Within DFT (r2SCAN), P on Te's site next to P on Te's site in zinc-blende CdTe (F-43m) (charge +2, C1 symmetry, atom: one of the defect's two P, with 1 P and 3 Cd as neighbours) is found to have an on-site IFC along the stiffest principal axis (rest of the lattice fixed) of 11.4 eV/Å², a middle eigenvalue of the on-site force-constant matrix with all other atoms held fixed of 10.0 eV/Å² and a self-force constant along the softest principal axis with the rest of the lattice frozen of 7.58 eV/Å².
Within rev-vdW-DF2, the reaction SiH2Cl2* → SiH2Cl* + Cl* on Si-terminated Mo3Si(110) precovered with 8.9 Cl per nm² (1.35 nm² cell) (remark: this method missed its lab check on clean surfaces' barriers; the layer rearranges into a higher form than its reference, and a lower one may exist; DFT didn't follow the whole path; it binds differently on the clean surface) is found to have a transition-state destabilization relative to the clean surface, both energies referenced to the gas (positive = less stable) of 3.94 eV.
charge-compensated Ga-doped tetragonal ZrO<sub>2</sub> (P42/nmc) with Ga on 12.5% of cation sites and vacancies on 3.12% of O sites (lattice-matched to the polar phase's (111) plane under 0% biaxial strain, own minimum-energy orientation, cation disorder from a single Zr<sub>28</sub>Ga<sub>4</sub>O<sub>62</sub> SQS) was studied in DFT-LDA (remark: the same calculation in r2SCAN+rVV10 missed its lab check; the polar phase is strongly distorted; the tetragonal cell is distorted, and is tetragonal only on average), where its energy relative to the polar orthorhombic Pca2_1 film equals -41.0 meV per formula unit.
Within r²SCAN on r²SCAN+rVV10 geometries, an O atom (bonded to C; one of 2 alike) of intact adsorbed dicobalt hexacarbonyl tert-butylacetylene on bare Ru(0001) (coverage 0.63 per nm²) (remark: partly dissociated, with a bond stretched by over 18%) is found to have a ground-state Bader charge of O of -1.14 e.
Within CCSD(T)//ωB97X-D3(BJ), gas-phase ligand exchange between Al(CH<sub>3</sub>)<sub>2</sub>Cl and SiH<sub>2</sub>I<sub>2</sub> to form Al(CH<sub>3</sub>)ClI and SiH<sub>2</sub>ICH<sub>3</sub> (remark: not checked against measurements) is found to have a H(products) − H(reactants) at 298 K of -74.7 kJ/mol.
Within DFT (r2SCAN), Na migration by the vacancy mechanism in Hf (P63/mmc) (on Hf's site, paired with a vacancy of Hf) (remark: not checked against measurements) is found to have a migration energy for three-dimensional diffusion of 1.13 eV, a highest saddle-point energy for solute jumps, relative to the most stable solute–vacancy pair of 0.41 eV and a binding energy of the solute–vacancy pair (positive values mean binding) of 0.20 eV.
The fluorine-hydrogen pair (F<sub>O</sub>–H<sub>i</sub>) in α-quartz SiO<sub>2</sub> (P3<sub>2</sub>21) (μ<sub>tot</sub>(q = +1) = 1 μB, μ<sub>tot</sub>(q = 0) = 0 μB) was studied in hybrid DFT (HSE06) (remark: one charge is never the lowest (negative U); such values missed their lab check), where its relaxation energy in charge state 0, from the equilibrium geometry of charge state +1 equals 4.00 eV.
Within r²SCAN ΔSCF on r²SCAN+rVV10 geometries, a C atom (in CH3; bonded to 3 H, and to 3 Co of the surface) of the adsorbed product of the step NMe2* → NMe* + CH3* (earlier: NMe2 is adsorbed alone) on uncovered (0001) face of cobalt (at a coverage of 1.19/nm²) (remark: its lab check passed, but had no case like this; the product may have lower forms) is found to have a binding energy of the C 1s photoemission line (zero at the Fermi level, calibrated using one measured line) of 283.80 eV.
An O atom (bonded to 2 In and 1 Zn; 3.86 Å from the defect) at an O vacancy (charge +2; the missing O was bonded to 1 In, 1 Ga and 1 Zn; nearest metals Ga at 1.9 Å, Zn at 2.0 Å, In at 2.6 Å, Ga at 3.3 Å and Ga at 3.3 Å) in amorphous In-Ga-Zn oxide (In:Ga:Zn = 2:1:2) was studied in DFT (r2SCAN) (remark: not checked against measurements; a learned potential made the glass; includes a lasting rearrangement of the glass; without the cell's charged background, about 0.2 eV higher per unit of positive charge; with the core hole its sign may differ), where its O 1s BE shift (initial state only) vs. mean O BE of the defect-free film equals -0.12 eV and its initial-state O 1s core-level shift (CLS) from the same atom's binding energy in the pristine structure equals -0.24 eV.
Within PBEsol on HSE06 geometries, the carbon-germanium pair (C<sub>N</sub>–Ge<sub>Al</sub>) in wurtzite AlN (charge -1, spin 1/2, about Cs symmetry, nucleus: N with 3 Al at 1.85 to 1.87 Å and 1 Ge at 2.02 Å, 2.02 Å from the atom with the most spin, mean of 2 alike) (remark: this charge is never the stable one) is found to have an isotropic part of the nitrogen-14 hyperfine tensor of 63.7 MHz, a nitrogen-14 anisotropic hyperfine parameter (A∥ − a)/2 of 5.04 MHz, a ¹⁴N NQCC of 1.37 MHz and a Voronoi spin population of the atom of 0.123 electrons.
Within DFT (r2SCAN), an O atom (bonded to 1 In and 2 Ga; 2.58 Å from the defect) at interstitial H (charge -1; as H on metal; nearest metals In at 1.8 Å, In at 2.0 Å, Ga at 2.7 Å, Ga at 2.9 Å and Ga at 3.0 Å) in a-In-Ga-O (cation ratio In:Ga = 1:2) (remark: not checked against measurements; a learned potential made the glass; usually not the lowest form at this charge; without the cell's charged background, about 0.2 eV higher per unit of positive charge; with the core hole its sign may differ) is found to have an O 1s BE shift (initial state only) vs. mean O BE of the defect-free film of -0.33 eV and an initial-state O 1s core-level shift (CLS) from the same atom's binding energy in the pristine structure of -0.54 eV.
Within r²SCAN ΔSCF on r²SCAN+rVV10 geometries, a C atom (in C6H5CoO; bonded to O and Co, and to Ti of the surface) of the adsorbed product of the step CoCp(CO)2 → Co(C5H5)(CO)* + CO* on bare (100) face of TiN (at a coverage of 0.86/nm²) (remark: not checked against measurements; the product may have lower forms) is found to have a vacuum-referenced C 1s binding-energy shift ΔE<sub>b</sub> (adsorbate-free work function φ added) from C attached to O and Co in gaseous (η⁵-C₅H₅)Co(CO)₂ of -4.66 eV, an initial-state part of the C 1s shift (relative to C bonded to O and Co in gaseous CoCp(CO)2, after adding the adsorbate-free surface's work function) of -1.72 eV and a final-state (screening) part of the C 1s shift (relative to C bonded to O and Co in gaseous CoCp(CO)2, after adding the adsorbate-free surface's work function) of -2.94 eV.
Within hybrid DFT (HSE06), copper replacing silicon in N2 O1 Si2 (Cmc2<sub>1</sub>) (μ<sub>tot</sub>(q = -1) = 2 μB, μ<sub>tot</sub>(q = -2) = 1 μB) (remark: from an extrapolated curve; such barriers missed their lab check, and real ones can be far lower) is found to have a classical barrier for hole capture at charge state -2 (configuration-coordinate diagram) of 1.50 eV.
Mg in place of one Mo atom 0.1 Å below the Mo/Si-terminated tetragonal MoSi2(110) surface was studied in RPBE on rescaled rev-vdW-DF2 geometries (remark: the same calculation in rev-vdW-DF2 missed its lab check on pure metals), where its substitutional energy of Mg at the Mo site (μ_Mg and μ_Mo from the pure solids) equals 0.77 eV and its segregation energy ΔE<sub>seg</sub> referenced to a like site 4.6 Å beneath the surface (negative values favour this site) equals -2.41 eV.
An O atom (bonded to 2 In and 1 Ga; 2.87 Å from the defect) at interstitial H (charge -1; as H on metal; nearest metals In at 1.8 Å, In at 2.8 Å, Zn at 2.9 Å, Ga at 3.2 Å and In at 3.2 Å) in In-Ga-Zn oxide (amorphous, 10:1:1 metal atomic ratio) was studied in DFT (r2SCAN) (remark: not checked against measurements; a learned potential made the glass; usually not the lowest form at this charge; includes a lasting rearrangement of the glass; without the cell's charged background, about 0.2 eV higher per unit of positive charge; with the core hole its sign may differ), where its O 1s BE shift (initial state only) vs. mean O BE of the defect-free film equals -0.18 eV and its initial-state O 1s core-level shift (CLS) from the same atom's binding energy in the pristine structure equals 0.15 eV.
Within DFT (r2SCAN), gold replacing titanium in tetragonal SrTiO<sub>3</sub> (μ<sub>tot</sub>(q = -2) = 1 μB, μ<sub>tot</sub>(q = -3) = 0 μB) (remark: one charge is never the lowest (negative U); a lower electronic state was found; one vibration describes it poorly; depends on the cell's size; may include a distortion of the host itself; such values missed their lab check) is found to have a dimensionless Huang–Rhys coupling constant S for the defect relaxing in charge state -2 from its charge -3 geometry of 68, an effective phonon energy ħΩ in charge state -2, along the -2/-3 configuration coordinate of 17 meV, a dimensionless Huang–Rhys coupling constant S for the defect relaxing in charge state -3 from its charge -2 geometry of 62 and an effective phonon energy ħΩ in charge state -3, along the -2/-3 configuration coordinate of 18 meV.
The iron-magnesium pair (Fe<sub>Ga</sub>–Mg<sub>Ga</sub>) in α-GaN (charge -1, spin 5/2, about Cs symmetry, nucleus: N with 3 Ga at 1.94 Å and 1 Fe at 1.98 Å, 1.98 Å from the atom with the most spin, mean of 2 alike) was studied in hybrid DFT (HSE06), where its isotropic part of the nitrogen-14 hyperfine tensor equals 4.89 MHz, its nitrogen-14 anisotropic hyperfine parameter (A∥ − a)/2 equals 1.00 MHz, its ¹⁴N NQCC equals -0.88 MHz, its asymmetry parameter η equals 0.03, its Voronoi spin population of the atom equals 0.155 electrons and its s-orbital spin population in the atom's PAW sphere equals 0.009 electrons.
cyclo[CH<sub>2</sub>CH<sub>2</sub>CHCHCHCHCHCH] on the Al/Cu-terminated η2-CuAl(001) surface (b < c < a setting) was studied in rev-vdW-DF2 (remark: this method missed its lab check), where its adsorption energy ΔE<sub>ads</sub> (exothermic negative) equals -2.67 eV and its formation energy relative to CH<sub>4</sub>(g) and H<sub>2</sub>(g) equals 7.38 eV.
Within optB88-vdW//rev-vdW-DF2, cleavage of SiH<sub>2</sub>Cl<sub>2</sub>* into SiHCl<sub>2</sub>* + H* on a NbSi<sub>2</sub>(10-12) slab terminated by Si and pre-covered by 3.9 N(CH<sub>3</sub>)<sub>2</sub> per nm² (lateral cell area: 1.53 nm²) (remark: the same calculation in rev-vdW-DF2 missed its lab check on clean surfaces' barriers; the surface itself rearranges; the layer rearranges into a higher form than its reference, and a lower one may exist; getting through the layer probably has a higher barrier) is found to have a reverse activation barrier from the separately adsorbed products of 0.36 eV and a transition-state level on the energy profile, with the gas-phase reactant as zero of -0.16 eV.
Within ωB97M-V/SMD//B3LYP-D4, the H<sub>2</sub>O<sub>2</sub> + GeH(OH)(SiH<sub>3</sub>)<sub>2</sub> reaction yielding H<sub>2</sub>O + GeH(OOH)(SiH<sub>3</sub>)<sub>2</sub> in water (purely implicit solvation in pure water, undissociated molecules at 1 M) (remark: checked against only a few measurements) is found to have a free energy of reaction ΔG<sub>r</sub> (T = 25 °C) of 4.1 kJ/mol and an electronic energy change of the reaction of -6.9 kJ/mol.
The nitrogen-vacancy pair (N<sub>O</sub>–Va<sub>O</sub>) in monoclinic HfO<sub>2</sub> (on O bonded to 4 Hf at 2.20 Å on average and O bonded to 3 Hf at 2.08 Å on average, magnetization 1 μB per cell at charge +2 and 0 μB per cell at charge +1, not the lowest-energy form at charge +2) was studied in DFT (r2SCAN) (remark: one charge is never the lowest (negative U); such energies were too low in their lab check), where its vertical emission energy for radiative electron capture at charge state +2 equals 3.26 eV.
2H-MoSe2 (P63/mmc) with Sb on 2.08% of the Se sites (6.7×10²⁰ cm⁻³) (bulk layered crystal, periodic array of neutral dopants, at the undoped r2SCAN+rVV10 lattice, no spin-orbit coupling) was studied in r²SCAN on r²SCAN+rVV10 geometries (remark: the same calculation in HSE06 missed its lab check), where its calculated band gap change of the undoped host at the same hole concentration in a jellium background equals 0.009 eV.
an additional He atom in a-WN (zero-point energy omitted, average of the model structures) was studied in PBEsol on rescaled r²SCAN geometries (remark: not checked against measurements; for H in metallic glasses such barriers are mostly above the measured ones; a learned potential made the glass), where its E<sub>a</sub>,perm per atom (He gas reference) equals 3.71 eV and its E<sub>a</sub> for diffusion equals 2.98 eV.
silicon–carbon bond cleavage by HF under aqueous conditions for SiC or SiCO modeled as the cluster Si(OH)<sub>3</sub>-CH<sub>2</sub>SiH<sub>3</sub> (explicit solvation by 3 further H2O, 1 mol dm⁻³ etchant, associative mechanism as an alternative to the lowest route found) was studied in PBE0-D3(BJ)/SMD//B3LYP-D4 (remark: this method missed its lab check), where its free energy of activation ΔG<sub>act</sub> (25 °C, max. rise from reactants or any prior minimum) equals 158.6 kJ/mol.